formula & symmetry & functional & large-polaron binding energy for holes [meV] & electron Fröhlich polaron binding energy [meV] \\
\hline
GaCdSbTe & R3m, No. 160 & r2SCAN & 4 & 1 \\
kesterite SnZnAg2Te4 & - & r2SCAN & 4 & 2 \\